PET-OMAD-S (machine-learned potential) run on Ga₄Au₃IrLa₂ [C222], Ag substitutional on Au (Ag_Au) (5-fold site), 1 in every 9 substituted finished: substitution energy = 0.83 eV
DFT (PBEsol) run on Al₂Zn₁₃ [R3̄m], neutral Zn vacancy defect (Vac_Zn) (6-fold site), Al-rich limit, 30-atom supercell finished: defect formation enthalpy ΔHf = 0.72 eV
HISS run on Ni2In3 [P-3m1], Ir substituting for In (6-fold site), 1 in 18 finished: electronic DOS in a window of about ±0.4 eV centered on the Fermi energy = 0.302 states/eV per atom
HSE12+SOC run on (100)-oriented PdCs₂S₂ surface [Cmc2₁], 5.5 Å slab (remark: doubtful: so small a gap may close between the k-points) finished: theoretical electronic band gap = 0.09 eV
DFT (PBEsol) run on InAu₃, thin (001)-oriented layer, about 10 Å thick, with antimony in place of the outermost indium (remark: doubtful) finished: electronic DOS in a window of about ±0.2 eV centered on the Fermi energy = 0.329 states/eV per atom
DFT (PBEsol) run on χ-Co₃W finished: magnetization M = 0.19 μB/atom
DFT (r2SCAN) run on Nb2Ru6B [Fm-3m], (111) surface, 4.5 Å film finished: average nearest-neighbor distance = 2.149 Å, z_max − z_min of the slab's atomic positions = 2.179 Å, shortest nearest-neighbor distance = 2.033 Å
DFT-LDA run on TlHgInBr5Cl [P1] (remark: doubtful: it relaxed to a cell whose proportions differ from the given one's by over 8%) finished: average electron effective mass = 0.87 m_0
DFT (r2SCAN) run on (100)-oriented Sn₆AgAu₂Pd₃ surface [C2/m], 13.2 Å slab finished: WF = 4.44 eV
PBEsol+DMFT run on (100)-oriented NiFe₈ surface [I4/mmm], 8.4 Å slab finished: largest screened d-shell local moment in the paramagnetic phase = 2.757 Bohr magnetons, instantaneous d-shell moment (maximum over sites) = 2.898 Bohr magnetons
DFT (PBEsol) run on Mg5Ga2 [C2/c], Al substituting for Ga, 1 in 8 finished: electronic DOS in a window of about ±0.4 eV centered on the Fermi energy = 0.341 states/eV per atom
hybrid DFT (HSE06) run on (0001)-oriented ZnAu₄ surface [R3̄m], 11.4 Å slab finished: theoretical electronic band gap = 0.00 eV